Simulation summary

r²SCAN predicts that S2 Se3 Te1 Y6 in C2/m, no. 12 has a density of states at the Fermi energy including spin-orbit interaction of 0.45 per eV per atom. r²SCAN gives Mg1 Sc1 Tl2 in P4/mmm, no. 123 a density of states at the Fermi energy including spin-orbit interaction of 0.35 per eV per atom. r²SCAN predicts that NpFeC2 in Amm2 has a density of states at the Fermi energy including spin-orbit interaction of 0.59 per eV per atom. r²SCAN gives Ge1 Pd1 Pt2 in C2/m, no. 12 a density of states at the Fermi energy including spin-orbit interaction of 0.15 per eV per atom. r²SCAN predicts that Ag5 Au6 Ge1 in Immm, no. 71 has a density of states at the Fermi energy including spin-orbit interaction of 0.31 per eV per atom. r²SCAN predicts that Al1 Au2 Zn2 in Pmmn, no. 59 has a density of states at the Fermi energy including spin-orbit interaction of 0.29 per eV per atom. r²SCAN predicts that Ca2Pt4SnGe3 in P-4m2 has a density of states at the Fermi energy including spin-orbit interaction of 0.42 per eV per atom. r²SCAN predicts that Au1 Cu2 Zn1 in P4/mmm, no. 123 has a density of states at the Fermi energy including spin-orbit interaction of 0.28 per eV per atom. r²SCAN predicts that Ni3 Se4 Ta1 in P-43m, no. 215 has a density of states at the Fermi energy including spin-orbit interaction of 0.32 per eV per atom. r²SCAN predicts that Ge1 Mg8 Pt2 in Immm, no. 71 has a density of states at the Fermi energy including spin-orbit interaction of 0.36 per eV per atom. r²SCAN predicts that bcc gold has a density of states at the Fermi energy including spin-orbit interaction of 0.28 per eV per atom. r²SCAN predicts that Te1 Ti3 in P2_1/m, no. 11 has a density of states at the Fermi energy including spin-orbit interaction of 0.63 per eV per atom. r²SCAN gives Al6 Au1 Ge4 La2 in R-3m, no. 166 a density of states at the Fermi energy including spin-orbit interaction of 0.25 per eV per atom. r²SCAN+rVV10 gives As1 Te1 Y1 in Pnma, no. 62 a density of states at the Fermi energy including spin-orbit interaction of 0.21 per eV per atom. r²SCAN+rVV10 gives La4 P1 Si1 Te2 in P2/m, no. 10 a density of states at the Fermi energy including spin-orbit interaction of 0.32 per eV per atom. r²SCAN gives Ag1 B1 Hf1 in P-3m1, no. 164 a density of states at the Fermi energy including spin-orbit interaction of 0.35 per eV per atom.